{"formula": "Sc₃Rh₂Pt", "sg": "P4/mmm, #123", "xc": "r2SCAN", "mean atomic volume [Å³ per atom]": 16.9}
{"formula": "RhIrPt2", "sg": "F222", "xc": "LDA", "remark": "doubtful: it includes the strain energy of another functional's geometry", "energy relative to the composition-weighted average of RhPt₃ and RhIr₃ in their I4/mmm forms [meV/atom]": 30.78}
{"formula": "iron(II) carbodiimide (FeCN₂)", "sg": "P6₃/mmc, #194", "xc": "r2SCAN", "remark": "not the ground state", "highest spin moment of any atom [μ_B]": 3.573}
{"formula": "Zn₃S₂Se", "sg": "Cmc2₁, #36", "case": "In at the Zn position (InZn) (site 3 of 3), 16.7% In", "xc": "LDA", "remark": "doubtful", "M_tot per cell [μ_B]": 0.254, "highest spin moment of any atom [μ_B]": 0.046}
{"formula": "Cs₂MgBr₄", "sg": "I4/mmm, #139", "xc": "SCAN+rVV10", "calculated band gap [eV]": 4.36}
{"formula": "In₂Al₃BAs₆", "sg": "Cm, #8", "case": "Ge at the In position (GeIn) (site 2 of 2), 1 in 6", "xc": "HSE06", "calculated largest spacing between adjacent energy levels near the Fermi level [eV]": 0.959, "calculated HOMO-LUMO gap [eV]": 0.000}
{"formula": "KTlO₂", "sg": "R3̄m, #166", "case": "(112̄0) surface plane, 6.9 Å film", "xc": "r2SCAN", "VBM depth below vacuum [eV]": 4.88}
{"formula": "AlGeTe₃", "sg": "P3̄1m, #162", "case": "2D slab, 2 layers", "xc": "r2SCAN", "VBM depth below vacuum [eV]": 5.49}
{"formula": "silver(I) chloride (AgCl)", "sg": "P4₂/mnm, #136", "case": "(100) surface plane, 3.5 Å film", "xc": "PBEsol", "mean distance to the closest neighbouring atom [angstrom]": 2.462, "separation of the film's two opposite outermost atomic planes [angstrom]": 1.063, "separation of the closest pair of atoms [angstrom]": 2.462}
{"formula": "TlCr₅S₈", "sg": "C2/m, #12", "case": "neutral Cr vacancy (VCr) (site 1 of 3), 28-atom cell", "xc": "r2SCAN", "remark": "not the ground state", "calculated largest spacing between adjacent energy levels near the Fermi level [eV]": 0.421, "calculated HOMO-LUMO gap [eV]": 0.000}
{"formula": "Nb₂WMo₃", "sg": "Cmmm, #65", "case": "(010) surface plane, 13.5 Å film", "xc": "r²SCAN+SOC", "calculated band gap [eV]": 0.00}
{"formula": "Ti8RuIr15Al8", "sg": "I-4m2", "xc": "HSE06", "DOS near E_F (about ±0.4 eV) [states/eV per atom]": 0.178}
{"formula": "V₃Ni₅", "sg": "Pbam, #55", "case": "neutral Ni vacancy (Vac_Ni) (site 1 of 3), 32-atom cell", "xc": "SG4", "DOS near E_F (about ±0.4 eV) [states/eV per atom]": 1.100}
{"formula": "InGa7N8", "sg": "Pm", "case": "Mg substituting for Ga (site 2 of 7), 1 in 14", "xc": "r²SCAN+rVV10", "substitution energy [eV]": 1.15}
{"formula": "covellite CuS", "sg": "P63/mmc", "case": "P substituting for S (4-fold site), 16.7% P", "xc": "LDA", "DOS near E_F (about ±0.4 eV) [states/eV per atom]": 0.338}
{"formula": "Zr₄GaPN₂", "sg": "P6̄m2, #187", "case": "neutral P interstitial (Pᵢ), 32-atom cell, from the pure elements", "xc": "HSE06", "remark": "doubtful: it includes the strain energy of another functional's geometry", "ΔE_f [eV]": -0.26}
{"formula": "Al₄NP₃", "sg": "R3m, #160", "case": "(112̄0) surface plane, 7.4 Å film", "xc": "PBEsol", "calculated band gap [eV]": 1.52}
{"formula": "TiNi₈", "sg": "I4/mmm, #139", "xc": "EAM (force field)", "second-order elastic constant C44 [GPa]": 111.1, "ν_H": 0.303, "v_L (polycrystal) [km/s]": 5.690, "S-wave velocity of the polycrystalline material [km/s]": 3.027, "Debye temperature (elastic) [K]": 447.0}
{"formula": "Cu₂SiSe₃", "sg": "Cmc2₁, #36", "case": "Bi at the Si position (BiSi), 1 in 6", "xc": "LDA", "remark": "doubtful: it includes the strain energy of another functional's geometry", "substitution energy [eV]": 1.38}
{"formula": "YSc₂Pd₄In", "sg": "R3̄m, #166", "xc": "r²SCAN+D3(BJ)", "heat of formation [eV atom⁻¹]": -0.88}
{"formula": "SbSeCl", "sg": "P2₁/m, #11", "case": "2D slab, 1 layer", "xc": "G0W0+BSE", "E_b (lowest direct exciton) [eV]": 0.772, "E_opt (first bright exciton) [eV]": 2.270}
{"formula": "Ca₂Pt₃Cu", "sg": "R3̄m, #166", "xc": "LDA", "mean atomic volume [Å³ per atom]": 17.2}
{"formula": "CdHg₂S₃", "sg": "Cc, #9", "case": "(010) surface plane, 12.4 Å film", "xc": "HLE16", "calculated band gap [eV]": 1.72}
{"formula": "KBiTe₂", "sg": "R3̄m, #166", "xc": "HSE06", "heat of formation [eV atom⁻¹]": -0.69}
{"formula": "CdHgSe₂", "sg": "I4̄2d, #122", "case": "Br at the Se position (BrSe), 1 in 16", "xc": "r2SCAN", "substitution energy [eV]": 0.02}
{"formula": "Ba₅InGa₂", "sg": "I4/mcm, #140", "xc": "r²SCAN+SOC", "DOS near E_F (about ±0.4 eV) [states/eV per atom]": 1.022}
{"formula": "cobalt thiophosphate (CoPS₃)", "sg": "C2/m, #12", "case": "2D slab, 1 layer", "xc": "LDA", "DOS near E_F (about ±0.2 eV) [states/eV per atom]": 0.475}
{"formula": "WMn₂Si", "sg": "Fm3̄m, #225", "case": "(110) surface plane, 10.1 Å film", "xc": "PBEsol+DMFT", "largest persistent d-electron local moment in the paramagnet [μ_B]": 0.966, "max. instantaneous d moment [μ_B]": 2.167, "m*/m_band": 1.709}
{"formula": "Co₄Ga₃Al", "sg": "P4/mmm, #123", "case": "(110) surface plane, 4.0 Å film", "xc": "r2SCAN", "DOS near E_F (about ±0.2 eV) [states/eV per atom]": 0.319, "spin polarisation in the vicinity of the Fermi level [%]": -20.60, "highest spin moment of any atom [μ_B]": 1.645}
{"formula": "PtPdGe₄", "sg": "R3̄m, #166", "case": "Ag at the Pt position (AgPt), 1 in 4", "xc": "PET-MAD-S 1.6 (machine-learned potential)", "substitution energy [eV]": 2.25}
{"formula": "potassium manganese trichloride (KMnCl₃)", "sg": "P4/mbm, #127", "xc": "r2SCAN", "remark": "not the ground state", "mean atomic volume [Å³ per atom]": 24.8}
{"formula": "LaPd₄Sn₂", "sg": "P4₂/mnm, #136", "case": "(100) surface plane, 12.0 Å film", "xc": "MS0", "DOS near E_F (about ±0.2 eV) [states/eV per atom]": 0.500}